{"compound": "Zn4B6O12Te", "space_group": "I-43m, #217", "system": "(100) slab, terminated by a half layer of B over 2 Zn", "method": "r2SCAN meta-GGA", "surface energy γ [J/m^2]": 1.44}
{"compound": "MnSnVF6", "space_group": "P-31c, #163", "system": "(10-12) slab, terminated by 2 F over 2 F and MnV", "method": "r2SCAN+U", "surface energy γ [J/m^2]": 0.33}
{"compound": "Ca3Si2P4", "space_group": "P21/c", "system": "(010) surface, ending in Ca2P over P", "method": "r2SCAN meta-GGA", "surface energy γ [J/m^2]": 0.96}
{"compound": "CaAg2(CO3)2", "space_group": "R-3, #148", "system": "(0001) slab, terminated by Ag over CO3", "method": "r2SCAN meta-GGA", "surface energy γ [J/m^2]": 0.23}
{"compound": "Nb3Sb", "space_group": "Pm-3n, #223", "system": "(110) slab, terminated by a half layer of Sb over Nb", "method": "r2SCAN meta-GGA", "surface energy γ [J/m^2]": 2.08}
{"compound": "BaMnFeF7", "space_group": "P21/c", "system": "(010) surface, ending in F over F", "method": "r2SCAN+U", "surface energy γ [J/m^2]": 0.63}
{"compound": "Ge4TeSe3", "space_group": "R3m", "system": "(11-20) surface, ending in half a plane of Ge2Se2 over Ge2TeSe", "method": "r2SCAN+rVV10", "surface energy γ [J/m^2]": 0.36}
{"compound": "AgRuO4", "space_group": "I41/a", "system": "(103) surface, ending in AgO over O", "method": "r2SCAN meta-GGA", "surface energy γ [J/m^2]": 0.42}
{"compound": "TbCuS2", "space_group": "P2_1/c, #14", "system": "(001) slab, terminated by a half layer of S over Cu", "method": "r2SCAN meta-GGA", "surface energy γ [J/m^2]": 0.74}
{"compound": "Y2MgHfO6", "space_group": "P21/c", "system": "(010) surface, ending in half a plane of O over half a plane of O and YO", "method": "r2SCAN meta-GGA", "surface energy γ [J/m^2]": 1.67}
{"compound": "copper(II) aluminate spinel", "system": "(111) slab, terminated by a half layer of Al over Cu", "method": "r2SCAN meta-GGA", "surface energy γ [J/m^2]": 2.11}
{"compound": "Ti3ZnO", "space_group": "Cmcm", "system": "(010) surface, ending in half a plane of O over Ti", "method": "r2SCAN meta-GGA", "surface energy γ [J/m^2]": 2.12}
{"compound": "TiWO4", "space_group": "Cmmm, #65", "system": "(111) slab, terminated by 2 O over TiW", "method": "r2SCAN+U", "surface energy γ [J/m^2]": 1.38}
{"compound": "Mn5Ga2B2", "space_group": "Cmce, #64", "system": "(001) slab, terminated by a half layer of MnGa2 over B", "method": "r2SCAN meta-GGA", "surface energy γ [J/m^2]": 2.04}
{"compound": "sodium tetrabromogallate (NaGaBr4)", "space_group": "Pnma, #62", "system": "(100) slab, terminated by 2 Br over Na", "method": "r2SCAN+rVV10", "surface energy γ [J/m^2]": 0.16}
{"compound": "BaCu(PO4)F", "space_group": "P2_12_12_1, #19", "system": "(010) slab, terminated by a half layer of O over a half layer of O, Cu, O, P, F, BaO, BaO, F, P, O, Cu, 2 O, 2 O and Cu", "method": "r2SCAN meta-GGA", "surface energy γ [J/m^2]": 0.70}
{"compound": "Rh2Al5", "space_group": "P6_3/mmc, #194", "system": "(10-10) slab, terminated by a half layer of Al over Al", "method": "r2SCAN meta-GGA", "surface energy γ [J/m^2]": 1.61}
{"compound": "Mg5Rh", "space_group": "C2/m, #12", "system": "(001) slab, terminated by a half layer of Mg over Mg and Mg", "method": "r2SCAN meta-GGA", "surface energy γ [J/m^2]": 0.75}
{"compound": "FeNiRh4Al2", "space_group": "P4/mmm, #123", "system": "(101) slab, terminated by a half layer of FeNi over 2 Rh", "method": "r2SCAN meta-GGA", "surface energy γ [J/m^2]": 2.55}
{"compound": "Ca2Pd2Ag", "space_group": "Immm, #71", "system": "(101) slab, terminated by a half layer of Ag over Ca", "method": "r2SCAN meta-GGA", "surface energy γ [J/m^2]": 0.97}
{"compound": "LaPt2In", "space_group": "P6_3/mmc, #194", "system": "(10-10) slab, terminated by a half layer of In over LaPt2", "method": "r2SCAN meta-GGA", "surface energy γ [J/m^2]": 1.17}
{"compound": "ordered Ga0.75Al0.25", "space_group": "Cmmm, #65", "system": "(010) slab, terminated by a half layer of GaAl over 2 Ga", "method": "r2SCAN meta-GGA", "surface energy γ [J/m^2]": 0.59}
{"compound": "ordered CdSe0.2S0.8", "space_group": "R3m, #160", "system": "(11-20) slab, terminated by Cd5SeS4 over Cd5SeS4", "method": "r2SCAN+rVV10", "surface energy γ [J/m^2]": 0.55}
{"compound": "NdPt2B", "space_group": "P6_222, #180", "system": "(10-10) slab, terminated by a half layer of NdB over 2 Pt", "method": "r2SCAN meta-GGA", "surface energy γ [J/m^2]": 1.73}